Calculated properties

r²SCAN run on Cu2Ag3 [Immm, No. 71], with the lattice vectors of Au2Ag3 finished: near-Fermi-level density of states (DOS, window half-width ≈ 0.2 eV) = 0.284 states/eV per atom
r²SCAN run on Ga2AlSb3 [Cm, No. 8] finished: V/N = 29.1 Å³/atom
r²SCAN run on Tl2SnMg2Te4 [C2/m, No. 12] finished: lowest ω_opt(Γ) (< 0 if imaginary) = 22.04 cm-1
AM05 run on Al2Se5 [I4/m] finished: directionally averaged hole effective mass (harmonic mean) = 0.761 m0, G_Hill = 21.41 GPa, Hill-averaged Young's modulus = 47.60 GPa, elastic stiffness coefficient c11 = 49.44 GPa, elastic stiffness coefficient c12 = -13.17 GPa
r²SCAN run on In4BP2Sb3 [R3m, No. 160] (remark: without LO-TO splitting) finished: highest phonon wavenumber at q = 0 (without LO–TO splitting) = 658 cm-1
DD-PBE0 run on ScInS3 [P21/m] finished: computed energy gap = 2.94 eV
PBEsol run on Si5Se7 [C2/m, No. 12] finished: V/N = 20.5 Å³/atom
PBEsol run on BaYAuTe3 [P21/m, No. 11] finished: ΘD (elastic) = 164.9 K